Within r²SCAN, K$_{2}$Zn$_{2}$Be$_{2}$Si$_{3}$O$_{11}$ in Imma, no. 74 (T = 300 K) is found to have a lattice thermal conductivity of 2.6 W/(m K), an isotopically pure lattice thermal conductivity of 2.6 W/(m K), a lattice thermal conductivity in 100 nm grains of 2.0 W/(m K), a lattice thermal diffusivity of 1.1 mm²/s, an isochoric heat capacity of 2.28 MJ/(m³ K) and a heat capacity weighted anharmonic linewidth percent of frequency of 2.6.
Within r²SCAN+U, Cr-jarosite KCr$_{3}$(SO$_{4}$)$_{2}$(OH)$_{6}$ is found to have an energy above hull of 0.0 meV/atom and a density of 3.12 g/cm³.
Holes in CoAsS in Pca21 was studied in HSE06+SOC, where its Seebeck coefficient at 300 K (doping 1e+18 per cm³) equals 581 μV/K, its Seebeck coefficient at 300 K (doping 1e+19 per cm³) equals 384 μV/K, its Seebeck coefficient at 300 K (doping 1e+20 per cm³) equals 201 μV/K and its Seebeck coefficient at 300 K (doping 1e+21 per cm³) equals 72 μV/K.
GeSiAsP in P3m1, no. 156 (T = 600 K) was studied in r²SCAN+rVV10, where its lattice thermal conductivity equals 19 W/(m K), its isotopically pure lattice thermal conductivity equals 19 W/(m K), its lattice thermal conductivity in 100 nm grains equals 9.9 W/(m K), its lattice thermal diffusivity equals 11 mm²/s, its isochoric heat capacity equals 1.79 MJ/(m³ K) and its heat capacity weighted anharmonic linewidth percent of frequency equals 0.95.
ZrCuGeAs in P4/nmm, no. 129 was studied in r²SCAN, where its vibrational free energy (50 K) equals 30 meV/atom, its vibrational free energy (100 K) equals 27 meV/atom, its vibrational free energy (200 K) equals 10 meV/atom, its vibrational free energy (298 K) equals -19 meV/atom, its vibrational free energy (600 K) equals -150 meV/atom and its vibrational free energy (1000 K) equals -384 meV/atom.
Within HSE06+SOC, conduction-band electrons in CuCd$_{2}$GaTe$_{4}$ in I-42m, no. 121 is found to have a Seebeck coefficient at 600 K (doping 1e+18 per cm³) of -316 μV/K, a Seebeck coefficient at 600 K (doping 1e+19 per cm³) of -158 μV/K and a Seebeck coefficient at 600 K (doping 1e+20 per cm³) of -102 μV/K.
Within r²SCAN+SOC, conduction-band electrons in LuOI in P4/nmm, no. 129 is found to have a Seebeck coefficient at 600 K (doping 1e+18 per cm³) of -724 μV/K, a Seebeck coefficient at 600 K (doping 1e+19 per cm³) of -526 μV/K, a Seebeck coefficient at 600 K (doping 1e+20 per cm³) of -328 μV/K and a Seebeck coefficient at 600 K (doping 1e+21 per cm³) of -132 μV/K.
Within r²SCAN, MgZn$_{3}$S$_{4}$ in Pm, no. 6 is found to have a volume of 20.4 Å³/atom.
Within r²SCAN, Bi$_{2}$Si$_{3}$O$_{9}$ in P6$_{3}$/m, no. 176 (T = 300 K) is found to have a lattice thermal conductivity (a) of 2.8 W/(m K), a lattice thermal conductivity (b) of 2.8 W/(m K) and a lattice thermal conductivity (c) of 2.5 W/(m K).
CaMg$_{2}$Sb$_{2}$ in P-3m1, no. 164 was studied in r²SCAN+rVV10, where its mean on site force constant (Ca) equals 53 N/m, its mean on site force constant (Mg) equals 73 N/m and its mean on site force constant (Sb) equals 100 N/m.
Within r²SCAN+SOC, electrons in Nb2Ru3Si2 in R3m (remark: The undoped crystal's own electrons and holes change the coefficient by 10 μV/K or more up to 10¹⁸ per cm³ at 300 K, up to 10¹⁹ at 600 K and up to 10²⁰ at 900 K, and the second set's often at heavier doping and lower temperature too. Those values hang on the gap, and on giving electrons and holes the same relaxation time. HSE06 gives these bands a gap of 0.65 eV) is found to have a Seebeck coefficient at 600 K (doping 1e+18 per cm³) of -123 μV/K, a Seebeck coefficient at 600 K (doping 1e+19 per cm³) of -205 μV/K, a Seebeck coefficient at 600 K (doping 1e+20 per cm³) of -151 μV/K and a Seebeck coefficient at 600 K (doping 1e+21 per cm³) of -43 μV/K.
Ru$_{2}$Si in Pnma, no. 62 (T = 300 K) was studied in r²SCAN (remark: metallic, and in good metals electrons carry most of the heat; the lattice part leaves out scattering by electrons, so may be too high), where its electronic thermal conductivity by Wiedemann Franz at 300 K equals 19 W/(m K), its lattice thermal conductivity equals 8.0 W/(m K), its isotopically pure lattice thermal conductivity equals 8.2 W/(m K), its lattice thermal conductivity in 100 nm grains equals 5.5 W/(m K), its lattice thermal diffusivity equals 2.8 mm²/s, its isochoric heat capacity equals 2.86 MJ/(m³ K) and its heat capacity weighted anharmonic linewidth percent of frequency equals 1.2.
Within r²SCAN+U, rutile-type NiF$_{2}$ (T = 600 K) is found to have a lattice thermal conductivity of 8.1 W/(m K), an isotopically pure lattice thermal conductivity of 8.2 W/(m K), a lattice thermal conductivity in 100 nm grains of 6.7 W/(m K), a lattice thermal diffusivity of 2.3 mm²/s, an isochoric heat capacity of 3.55 MJ/(m³ K) and a heat capacity weighted anharmonic linewidth percent of frequency of 3.2.
YBS3 in P21/c was studied in r²SCAN, where its isochoric specific heat at 298 K equals 0.516 J/(g K).
RbCa(CO$_{3}$)F in P-62m, no. 189 was studied in r²SCAN (remark: signs depend on the cell's orientation), where its Pockels coefficient (r11) equals -2.12 pm/V.
Within r²SCAN, Dy2W3O12 in C2/c (at 300 K) is found to have a lattice thermal conductivity (a) of 2.0 W/(m K), a lattice thermal conductivity (b) of 1.8 W/(m K) and a lattice thermal conductivity (c) of 2.0 W/(m K).